First-principles data

Compound & Space group & Functional & Result \\
\hline
uranyl divanadate & P2_1/c, #14 & r²SCAN & hole mass (along b) 4.6 m_e; hole mass (at 5° from c) 9.1 m_e; hole mass (at 5° from the normal to the bc plane) 27 m_e \\
NbOICl2 & C2, #5 & r2SCAN+rVV10 & hole mass (along b) 1.1 m_e; hole mass (at 17° from the normal to the bc plane) 5.0 m_e; hole mass (at 17° from c) 48 m_e \\